Nb<sub>2</sub>TiBaO<sub>8</sub> (C2/m, monoclinic) | DFT-r2SCAN | elastic stiffness constant C<sub>46</sub> -7.6 GPa